Calculations on CuGaTeSe [Cc, No. 9] with r2SCAN with spin–orbit coupling (remark: The undoped crystal's own electrons and holes change the coefficient by 10 μV/K or more up to 10¹⁹ per cm³ at 900 K, and the second set's often at heavier doping and lower temperature too. Those values hang on the gap, and on giving electrons and holes the same relaxation time. r2SCAN usually makes a gap too narrow. HSE06 gives these bands a gap of 1.26 eV) yield a thermopower S at 300 K (undoped, direction of third-highest electrical conductivity) of -777 uV/K, a thermopower S at 600 K (undoped, direction of third-highest electrical conductivity) of -334 uV/K and a thermopower S at 900 K (undoped, direction of third-highest electrical conductivity) of -215 uV/K.